Computed values

We ran rev-vdW-DF2 on NbCp adsorbed on Si-terminated NbSi2(10-12) precovered with 15.6 Si per nm² (1.53 nm² cell) (remark: the layer is metastable) and found that its shortest bond from adsorbate Nb to surface Si is 2.64 Å, its longest Nb-C bond length within the adsorbate is 2.46 Å and its longest C-C bond length within the adsorbate is 1.43 Å.
When N on O's site next to Y on Hf's site in HfO2 (Pca21) (charge 0, at a 3-fold site of O, C1 symmetry, local vibrational mode: the only one) is calculated with r2SCAN (remark: its lab check passed, but had no case like this; may lie within the host's longitudinal optical band), the harmonic wavenumber is 815 cm-1, the harmonic wavenumber (¹⁵N in place of ¹⁴N at the defect's N) is 800 cm-1 and the harmonic wavenumber (¹⁸O in place of ¹⁶O at an O 1.55 Å from the defect's N) is 804 cm-1.